First-principles data

| crystal | space group | method | Sommerfeld coefficient γ in r2SCAN [mJ/(mol K²)] |
|---|---|---|---|
| Pd5Si2 | No. 15 | r2SCAN with the coupling to phonons | 7.14 |
| HfTiN | Cmmm | r2SCAN with the coupling to phonons | 4.13 |
| Cu4Tm3Ge4 | No. 71 | r2SCAN with the coupling to phonons | 5.11 |
| HfZr3N4 | R-3m | r2SCAN with the coupling to phonons | 10.86 |
| Ga3PdDy2 | No. 8 | r2SCAN with the coupling to phonons | 7.68 |
| Sn5Sr3 | No. 63 | r2SCAN with the coupling to phonons | 12.38 |
| IrBaGe3 | No. 107 | r2SCAN with the coupling to phonons | 5.43 |
| Er3Nd2Te6 | No. 12 | r2SCAN with the coupling to phonons | 15.88 |